At the r2SCAN+U level, Mn(HSO4)2 (manganese(II) bisulfate) (No. 14) shows an electron effective mass m* of 0.58 m0.

At the DFT-r2SCAN level, ZnIr3Ti2 (No. 123) shows an unscreened intraband plasma energy of 4.94 eV, a minimum principal-axis bare plasma energy ħω_p,min of 4.43 eV, a lowest plasmon energy of 13.50 eV, an opaque-surface solar absorptance α_sol of 44 %, a visible light transmission (VLT) through a 10 nm film of 18 % and a width of the hyperbolic frequency range of 0.00 eV.

According to DFT-r2SCAN, PtRhV2 (No. 123) has a DOS(EF) of 0.76 per eV per atom.

According to DFT-r2SCAN, CuRh2Ca2 (No. 71) has a ρλ figure of merit along the worst transport axis of 49.7 ×10⁻¹⁶ Ω m².

At the r2SCAN+rVV10 level, Bi2Y4PSe (No. 10) shows a DOS(EF) of 0.27 per eV per atom.

At the DFT-r2SCAN level, GaCu6Mn (No. 187) shows a K0 of 143 GPa.

At the r2SCAN+rVV10 level, SbAt3Cl8 (No. 2) shows a mean Sb Bader volume of 12.5 Å3, a mean At Bader volume of 40.3 Å3 and a mean Cl Bader volume of 30.6 Å3.

According to DFT-r2SCAN, Co2Hf2Sc3 (No. 12) has a maximum sphere-projected spin moment of 0.76 μB.

According to DFT-r2SCAN, PrNiGe2 (Cmcm) has a volume-specific absorption cross-section σ_abs/V of a small sphere in H₂O (400–700 nm) of 15 μm²/μm³ and a volume-specific absorption cross-section σ_abs/V of a small sphere in H₂O (700–1350 nm) of 6.7 μm²/μm³.

According to DFT-r2SCAN, AlAu3Cu (No. 12) has a mean interband ε″ (800–2500 nm) of 36.

According to DFT-r2SCAN, Co2CaAs2 (No. 139) has a cobalt 3d occupation number per atom of 8.0, a centroid of the occupied Co 3d PDOS (EF = 0) of -1.93 eV, an arsenic 4s occupation number per atom of 1.7, a centroid of the occupied As 4s PDOS (EF = 0) of -12.17 eV, an arsenic 4p occupation number per atom of 4.0 and a centroid of the occupied As 4p PDOS (EF = 0) of -4.47 eV.

According to DFT-r2SCAN, Al2Zn2Ca (No. 139) (remark: metallic, and in good metals electrons carry most of the heat) has an electronic heat conductivity λe at 300 K by the Wiedemann–Franz–Lorenz law of 85 W m⁻¹ K⁻¹, a K/μ of 1.63, a longitudinal sound velocity of 5.64 km s⁻¹, a sound velocity vT (shear mode) of 3.28 km s⁻¹, an average sound velocity of 3.64 km s⁻¹, a T_Debye of 406 K and a κph,min of 0.95 W m⁻¹ K⁻¹.

According to DFT-HSE06, CoNiAc2O6 (No. 148) has a calculated smallest direct gap of 1.76 eV and a calculated band gap with SOC of 0.76 eV.

At the r2SCAN+rVV10 level, AmAgRaTe3 (No. 63) shows a cell volume per atom of 33.9 Å³/atom.

At the DFT-r2SCAN level, La2Co3As4 (P-4m2) shows a plasma frequency of 2.91 eV, a Fermi-surface rms average of vF of 3.78 ×10⁵ m/s, a resistivity–mean free path product (ρλ) of 23.1 ×10⁻¹⁶ Ω m², a smallest intraband plasma frequency of 2.80 eV, a Drude plasma energy (maximum over directions) of 2.96 eV and a resistivity scaling figure of merit ρλ for the best axis of 22.0 ×10⁻¹⁶ Ω m².

At the r2SCAN+rVV10 level, AgBaTe2S4 (No. 121) shows a tellurium 5p occupation number per atom of 3.5, a sulfur 3p occupation number per atom of 4.8 and a centroid of the occupied S 3p PDOS (EF = 0) of -2.94 eV.

At the DFT-r2SCAN level, CaAgBiS3 (P21/m) shows a calculated smallest direct gap of 1.59 eV and a calculated band gap with SOC of 0.81 eV.

At the r2SCAN+rVV10 level, PtSrSb (No. 187) shows a shear modulus of 29.0 GPa, a Young's modulus of 76.5 GPa, a negative ratio of transverse to axial strain of 0.32, a density ρ of 8.44 g/cm3, a bulk modulus under hydrostatic loading of 59.8 GPa and an elastic anisotropy (universal index) of 0.71.

According to DFT-r2SCAN, Zr6AgAu (I4/mmm) has a width of the hyperbolic frequency range of 0.00 eV and a mean interband ε″ (800–2500 nm) of 48.

At the DFT-r2SCAN level, Pd2LaSb2 (No. 139) shows a plasma frequency of 4.08 eV, a Fermi-surface rms average of vF of 6.79 ×10⁵ m/s, a resistivity–mean free path product (ρλ) of 20.8 ×10⁻¹⁶ Ω m², a smallest intraband plasma frequency of 3.92 eV, a Drude plasma energy (maximum over directions) of 4.39 eV and a resistivity scaling figure of merit ρλ for the best axis of 16.7 ×10⁻¹⁶ Ω m².

According to DFT-r2SCAN, Pt8CoCr2 (No. 12) has a Cr-site μ_spin magnitude (incl. SOC) of 2.98 μB, a Co-site μ_spin magnitude (incl. SOC) of 2.24 μB and a Pt-site μ_spin magnitude (incl. SOC) of 0.12 μB.

At the r2SCAN+rVV10 level, SnCdCs2Te4 (No. 121) shows an ab-plane hole mass of 0.90 m0 and a hole effective mass along [001] of 0.95 m0.

According to DFT-r2SCAN, ZrMnSe3 (No. 12) has a manganese electric field gradient (Vzz) of 2.01 ×10²¹ V/m², a η of the EFG at Mn of 0.12, an unsigned quadrupole coupling constant (QCC) of Mn of 16.0 MHz, a highest pure quadrupole resonance frequency of manganese of 4.80 MHz, a zirconium electric field gradient (Vzz) of 1.40 ×10²¹ V/m² and a η of the EFG at Zr of 0.18.

According to DFT-r2SCAN, Cu6AuGe2 (P-62m) has an interband imaginary permittivity ε″ at 0.5 eV of 131, an interband imaginary permittivity ε″ at 0.75 eV of 97, an interband imaginary permittivity ε″ at 1 eV of 59, an interband imaginary permittivity ε″ at 1.25 eV of 30, an interband imaginary permittivity ε″ at 1.5 eV of 20 and an interband imaginary permittivity ε″ at 2 eV of 13.